DFT results

At the optPBE-vdW level, a neutral Mo vacancy (15-fold site) in Mo9NiSi6 (C2) (32-atom cell, from the pure elements) (remark: doubtful: it includes the strain energy of another functional's geometry) shows a formation energy of 1.6 eV.

According to PET-OMat-S (machine-learned potential), neutral antisite zirconium on the titanium sublattice (site 1 of 3) in Zr2Ti3NbN6 (Pm) (24-atom cell, chemical potentials of the pure elements) has a formation energy of 0.0 eV.

According to PET-OMat-S (machine-learned potential), a neutral Al interstitial in Ga2Al3BAs6 (Cm) (72-atom cell, from the pure elements) has a formation energy of 1.4 eV.

According to LDA, neutral antisite calcium on the barium sublattice in BaCaCuAl (R3m) (28-atom cell, chemical potentials of the pure elements) (remark: doubtful: it includes the strain energy of another functional's geometry) has a formation energy of 0.1 eV.

At the BEEF-vdW level, a neutral Se vacancy in Pd2SeS3 (Pc) (24-atom cell, from the pure elements) (remark: doubtful: it includes the strain energy of another functional's geometry) shows a formation energy of 1.4 eV.

According to r2SCAN, neutral interstitial nitrogen in CoC6N6H3 (P-31m) (32-atom cell, chemical potentials of the pure elements) has a formation energy of 5.2 eV.

According to HSE06, a neutral argon interstitial defect in KLiPdCl6 (P312) (27-atom cell, chemical potentials of the pure elements) (remark: doubtful: it includes the strain energy of another functional's geometry) has a formation energy of 0.5 eV.

According to r2SCAN, a neutral tellurium-site vacancy (next to 1 Mg and 3 Zn) in ordered Mg0.2Zn0.8S0.6Te0.4 (Cm) (30-atom cell, chemical potentials of the pure elements) has a formation energy of 2.9 eV.

At the r2SCAN level, a neutral iodine-site vacancy (3-fold site) in Zn3PBrI2 (Pm) (28-atom cell, chemical potentials of the pure elements) shows a formation energy of 3.2 eV.

According to PET-MAD-S 1.6 (machine-learned potential), a neutral aluminum-site vacancy in GaAlNAs (P2221) (32-atom cell, chemical potentials of the pure elements) has a formation energy of 2.4 eV.

At the r²SCAN+rVV10 level, a neutral W-on-Te antisite (site 6 of 7) in WV3SeTe7 (R3m) (36-atom cell, from the pure elements) shows a formation energy of 4.1 eV.

According to r2SCAN, a neutral tin-site vacancy (site 3 of 4) in Sr3Cu2Sn7 (P2/m) (24-atom cell, chemical potentials of the pure elements) (remark: doubtful) has a formation energy of 0.7 eV.

According to HSE06, a neutral germanium-site vacancy (site 2 of 2) in ordered Ge0.25Si0.75 (P31m) (in the silicon-rich limit, using a cell of 72 atoms) (remark: doubtful: it includes the strain energy of another functional's geometry) has a formation energy of 4.2 eV.

At the PBEsol level, a neutral Rh-on-Al antisite (site 4 of 4) in Rh2Ni5Al7 (P2/m) (28-atom cell, from the pure elements) shows a formation energy of 2.1 eV.

At the r2SCAN level, a neutral N vacancy in Ca2AgN (Cmcm) (32-atom cell, from the pure elements) (remark: doubtful) shows a formation energy of 2.0 eV.

According to r2SCAN, neutral antisite mercury on the selenium sublattice (next to 1 Hg and 3 Zn) in ordered Hg0.75Zn0.25Se0.5Te0.5 (R3m) (32-atom cell, chemical potentials of the pure elements) has a formation energy of 2.5 eV.